Simulation summary

DFT (r2SCAN) gives the point defect Ge_Al in Pt2CuAl in No. 123 (1 in 8) a lattice constant a of 3.960 Å, a lattice constant c of 3.526 Å, a mean distance from the doped site to its 12 nearest neighbours of 2.716 Å and a change in volume per atom of 0.399 %. DFT (LDA) predicts that In5GaP3As3 in No. 156 has a lattice constant a of 4.134 Å and a lattice constant c of 20.31 Å. DFT (LDA) gives the point defect Ti_Ta in WC-type tantalum monocarbide (1 in 18) a lattice constant a of 3.002 Å, a lattice constant c of 2.834 Å, a mean distance from the doped site to its 6 nearest neighbours of 2.239 Å and a change in volume per atom of -0.349 %. PBE+D3(BJ) gives Bi substituting for S in W2SSe3 in P3m1 (1 in 4) a lattice constant a of 3.263 Å, a lattice constant c of 12.99 Å, a mean distance from the doped site to its 3 nearest neighbours of 2.859 Å and a change in volume per atom of 3.838 %.